Calculated properties

Compound & Symmetry & Case & Functional & Result & measured \\
\hline
Na3Ba2SrTi3Ta3O18 & P3m1 & - & DD-r2SCANH with spin-orbit coupling & theoretical E_gap 4.03 eV & - \\
Zr4O5N2 & I4cm & - & HSE06 & theoretical E_gap 3.59 eV & - \\
Ba4Ca2LaAgHf8O24 & Pm & - & r2SCAN & formation energy per atom -3.51 eV/atom & - \\
Ag2CdSnSe4 & P2/m & - & r2SCAN & net magnetization 0.00 μ_B/atom & - \\
Ag2Hg2CdTe4 & I-42m & - & r2SCAN+rVV10 & formation energy per atom -0.13 eV/atom & - \\
AgHg3 & Pm-3m & (110) facet & r2SCAN & work function 4.47 eV & - \\
GeOsSe & Pmn2_1 & - & a learned potential, on a structure that the potential relaxed and DFT didn't & mean atomic volume of the structure optimised with a machine-learned potential and not with DFT 17.15 Å^3/atom; energy of formation ΔE_f from a machine-learned interatomic potential at the geometry optimized with that potential rather than DFT -0.193 eV/atom; MLIP energy above competing phases (MLIP-relaxed structure, no DFT relaxation) 11 meV atom⁻¹ & - \\
Ni2PdSn4 & C2/m & - & r2SCAN & mean atomic volume 18.7 Å^3/atom & - \\
U8VMo2Tc & Pmmm & (012) facet & LDA & surface energy γ 2.64 J/m^2 & - \\
hafnium pyrophosphate & P2_1/c & - & r2SCAN & bulk modulus B_0 67 GPa & - \\
Sc2BeC2 & I4/mmm & - & r2SCAN & mean atomic volume 12.7 Å^3/atom & - \\
TiPdPb & Fmm2 & temperature: 300 & r2SCAN & largest eigenvalue of κ_lat (r2SCAN, phonon BTE, T = 300 K) 1.77 W/(m·K); κ_L (avg., isotopically pure, 300 K, r2SCAN-BTE) 1.66 W/(m·K); Γ_4ph/Γ_total of heat-carrying phonons at 300 K (r2SCAN, BTE) 12.5 %; phonon mean-free-path at a normalised accumulated thermal conductivity of 0.5 at 300 K (Peierls–Boltzmann equation, r²SCAN) 81.0 nm; lattice thermal conductivity along the a axis at 300 K from the Boltzmann transport equation with r2SCAN 1.63 W/(m·K); lattice thermal conductivity along the b axis at 300 K (BTE, r2SCAN) 1.56 W/(m·K) & - \\
Cs8AuIn8Ga3 & R-3c & - & r2SCAN & calculated density 4.66 g/cm3; energy relative to competing phases 3 meV atom⁻¹; cohesive energy of the solid 2.12 eV/atom & - \\
FeCoSi2 & P2_1 & (102) facet & r2SCAN & surface energy γ 2.19 J/m^2 & - \\
ZnAl2GeN4 & I-42m & temperature: 300 & r2SCAN & lattice thermal conductivity along the c axis at 300 K (BTE, r2SCAN) 74.62 W/(m·K) & - \\
HfSnS3 & P2_1/c & - & r2SCAN+rVV10 & calculated density 5.73 g/cm3; energy relative to competing phases 38 meV atom⁻¹; cohesive energy of the solid 5.14 eV/atom & HfSnS3 (orthorhombic, Pnma): density = 5.578 g/cm³ (calculated from X-ray cell) \\
LiBeSc2Ti4N7 & R3m & - & r2SCAN with the coupling to phonons & electronic heat capacity coefficient γ_el (r2SCAN functional) 17.27 mJ/(mol K²) & - \\
Sc9Mg3O2 & P-3m1 & (0001) facet & r2SCAN & surface energy γ 1.22 J/m^2 & - \\
Ac2Te3S2 & C2 & - & r2SCAN & shear modulus μ 13 GPa; Young's modulus E 35 GPa & - \\
TlCuVO4 & Pna21 & - & r2SCAN+U & net magnetization 0.00 μ_B/atom & - \\
InAlN2 & P-4m2 & - & r2SCAN & bulk modulus B_0 173 GPa & - \\
Na2ScIn3Te6 & I4/mcm & - & r2SCAN+rVV10 & calculated density 5.26 g/cm3; energy relative to competing phases 107 meV atom⁻¹; cohesive energy of the solid 3.21 eV/atom & - \\
Sr2NiH6 & Cmce & - & r2SCAN & calculated density 3.95 g/cm3; energy relative to competing phases -27 meV atom⁻¹; cohesive energy of the solid 3.01 eV/atom & - \\
WMoSe3S & P3m1 & - & HSE06 & theoretical direct band gap 1.33 eV & - \\